Calculated properties

(110) B3 AlP surface, 5.8 Å thick
functional: r2SCAN
surface energy per unit area: 1.11 J m⁻²

(110) ordered Cs0.5Rb0.5 surface in #221, 20.3 Å thick
functional: PBE
remark: doubtful
electronic DOS in a window of about ±0.2 eV centered on the Fermi energy: 1.015 states/eV per atom

Cr3AlO4Cl4, neutral Cr vacancy (6-fold site) in a sheet, calculated in a cell of 24 atoms
functional: HSE06
remark: doubtful
ionization energy: 7.22 eV

ordered Hf0.5Zr0.5C in #166
functional: LDA
electronic DOS in a window of about ±0.2 eV centered on the Fermi energy: 0.150 states/eV per atom
Fermi velocity averaged over the Fermi surface: 5.902 10⁵ m/s